* orthorhombic Fe-Ni compound Fe4Ni (Fmmm, orthorhombic), (010) surface, 4.0 Å film: PBEsol WF 4.54 eV
* Mo2Se3S, sheet: Stillinger-Weber (force field) (remark: doubtful: the cell and its end members may not have kept one structure) mixing energy relative to isostructural MoS2 and MoSe2 sheets 9.768 meV per atom
* alpha-PbO (P4/nmm), sheet, 1 layer: rev-vdW-DF2 electron affinity χ 2.32 eV
* alpha-cristobalite GeO2, (001) surface, 5.5 Å film: HSE06@PBE electron affinity χ 5.66 eV
* L12 FeNi3, (111) surface, 4.1 Å film: PBE net magnetization 1.17 μ_B/atom
* cubic copper silver bromide (CuAg3Br4) (P-43m, cubic): PBE longitudinal sound velocity vl (polycrystalline) 2.786 km/s, speed of sound (shear waves, polycrystal) 1.076 km/s, ΘD (elastic) 117.9 K
* monoclinic yttrium scandium nitride (YSc5N6) (C2/m, monoclinic): PBE E_f -1.85 eV atom⁻¹
* L1₁-ordered CuPt, (10-10) surface, 4.7 Å film: PBE WF 5.23 eV
* monoclinic PdPtGeSi (P21/m, monoclinic): PBE density of states within about 0.2 eV of the Fermi energy 0.262 states/eV per atom
* monoclinic Ge2NPO (Cc, monoclinic), (010) surface, 12.4 Å film: PBEsol electron affinity χ 4.39 eV
* tetragonal barium chromium oxide (BaCrO2) (P4/mmm, tetragonal), indium atom occupying a chromium lattice site, 1 in 8: PBE (remark: doubtful: the moment doesn't fit the electron count, so bands are partly filled on this k-mesh) net magnetic moment of the simulation cell (spin only) 2.895 μB, highest spin magnetic moment among all atomic sites 3.198 μB
* orthorhombic hafnium zirconium nitride (HfZrN2) (Pmmn, orthorhombic), (100) surface, 6.3 Å film: PBE (remark: doubtful: it includes the strain energy of another functional's geometry) surface formation energy 2.51 J/m2
* hcp Au, (10-10) surface, 5.0 Å film: PBE density of states within about 0.4 eV of the Fermi energy 0.279 states/eV per atom
* hexagonal Ge3Si3N8 (P-6, hexagonal), neutral silicon-on-nitrogen antisite defect (next to 3 Si), 28-atom cell, from the pure elements: r2SCAN formation energy 8.02 eV
* L11 PtCo, (11-20) surface, 5.3 Å film: SevenNet-0 (machine-learned potential) surface formation energy 2.28 J/m2
* trigonal zirconium tantalum tin selenide (ZrTaSnSe6) (P3m1, trigonal), neutral selenium self-interstitial, 36-atom cell, from the pure elements: rev-vdW-DF2 formation energy 1.99 eV